DFT results

cubic Sc<sub>3</sub>InN(110)/orthorhombic YBO<sub>3</sub>(100) junction by r2SCAN+rVV10 (remark: this method failed a lab check: work of separation) -> ideal work of separation (W<sub>sep</sub>) 2.30 J m⁻²
Fm-3m Co(100) on P4/nmm SnO(001) by r2SCAN+rVV10 (remark: this method failed a lab check: work of separation) -> ideal work of separation (W<sub>sep</sub>) 1.38 J m⁻²
monoclinic Pd<sub>7</sub>Se<sub>2</sub>(001)/cubic Ge(110) junction by r2SCAN+rVV10 (remark: this method failed a lab check: work of separation) -> ideal work of separation (W<sub>sep</sub>) 2.45 J m⁻²
tetragonal Ti<sub>3</sub>Ge(110)/hexagonal Ti(0001) junction by r2SCAN+rVV10 -> ideal work of separation (W<sub>sep</sub>) 3.77 J m⁻², shortest nearest-neighbour distance across the interface 2.65 Å, contact potential difference (CPD) -0.92 eV